Q: What does r2SCAN+rVV10 give for Tl4GeTe3 [Cc, monoclinic]?
A: The bulk modulus is 25 GPa.

Q: What does GGA-PBE give for SrB2O4 [C2, monoclinic]?
A: The energy of formation is -2.71 eV/atom.

Q: What does r²SCAN give for OsMgCeSi [P4/nmm, tetragonal]?
A: The energy of formation is -0.36 eV/atom.

Q: What does r2SCAN+rVV10 give for U2NaBr6 [P-3, trigonal]?
A: The largest atomic moment is 3.16 μB, the magnetisation is 0.32 T, the size of the spin polarisation at Fermi level is 100 % and the lead of parallel spins over the best other order is 6 meV per magnetic atom.

Q: What does HSE give for BaSi3P2Se4 [C2, monoclinic]?
A: The calculated band gap is 2.54 eV.

In experiments on NaH (Fm-3m), the formation enthalpy is -56 kJ/mol (298 K, calorimetry).
Task: estimate the r²SCAN result for NaH [Pm-3m].
Answer: energy of formation -0.13 eV/atom

Task: estimate the r2SCAN+rVV10 result for MgSb2Br2 [R-3m, rhombohedral].
Answer: energy of formation -0.97 eV/atom

Q: What does r2SCAN+rVV10 give for Cs2MgCdBr6 [Fm-3m]?
A: The net moment is 0.00 μB/atom.

Task: estimate the PBE0 result for KPO2F2 [Pnma, orthorhombic].
Answer: calculated band gap 7.97 eV

Q: What does GGA-PBE give for CdPdGd2 [Fm-3m, cubic]?
A: The net moment is 0.00 μB/atom.

In experiments on FeSi (P213), the formation enthalpy is -0.412 eV/atom (298 K).
Q: What does r²SCAN give for FeSi [Pm-3m, cubic]?
A: The energy of formation is -0.27 eV/atom.

Q: What does r²SCAN give for SnCdCo4Ti2 [R-3m, rhombohedral]?
A: The volume is 13.9 Å³/atom.

Q: What does r2SCAN+U give for Li3CrF6 [P-31c]?
A: The volume is 10.1 Å³/atom.

Task: estimate the r²SCAN result for wurtzite-derived Zn2SbN3.
Answer: density 6.32 g/cm³ and cohesive energy 3.29 eV/atom

Task: estimate the r2SCAN+U result for FeMnCl4 [P-42_1m, tetragonal].
Answer: net moment 0.00 μB/atom

Q: What does HSE give for BiRb2Cs [F-43m, cubic]?
A: The calculated least direct gap is 0.92 eV.